Relaxed structures from a DFT study of the gas-phase oxidative addition Pt(PF3)3 + HI → PtHI(PF3)3

They can include metastable forms and fragments. Learned potentials proposed many of the starting structures.

A free molecule (9 F, 1 H, 1 I, 3 P and 1 Pt atoms, singlet), relaxed in ωB97X-D3(BJ):
15
pbc="F F F"
Pt -0.072 0.043 0.002
F 0.011 -1.221 -3.028
P -0.003 0.115 -2.239
F 1.202 0.811 -2.927
F -1.164 0.833 -2.988
F -0.538 -2.126 2.427
P -1.06 -1.687 1.032
F -2.577 -1.578 1.358
F -1.057 -3.072 0.331
F -0.001 2.896 1.614
P 0.877 1.678 1.207
F 1.478 1.331 2.596
F 2.091 2.438 0.607
H -1.436 0.829 -0.006
I 2.248 -1.292 0.014
